DFT results

## ZrPdIn$_2$ intermetallic (Cmcm), (001) surface, 13.9 Å film
PBEsol results
work function: 4.14 eV

## NaLaTl2I6 (R3)
HSE06 results
lattice constant a: 8.575 Å
lattice constant c: 22.00 Å

## ordered Hg$_{0.4}$Zn$_{0.6}$S$_{0.6}$Te$_{0.4}$ (Cm)
PBEsol results
volume: 24.9 Å³/atom

## Mg5Zn4Al4 (P-1), neutral Mg vacancy (4-fold site), 26-atom cell
LDA results
density of states within about 0.4 eV of the Fermi level: 0.387 states/eV per atom

## K$_3$RbAuBr$_2$Cl (Pm)
r2SCAN results
formation energy: -1.65 eV/atom

## AsP$_3$ (R3m)
LDA results
density of states within about 0.4 eV of the Fermi level: 0.202 states/eV per atom

## Sc$_5$Ag$_4$In intermetallic (P4/mmm)
PBEsol results
bulk modulus: 88 GPa

## Sn2WMo2S10 (P1), In substituting for Sn, 1 in 4
LDA results
calculated widest gap near the Fermi level: 0.275 eV
calculated gap between filled and empty levels: 0.000 eV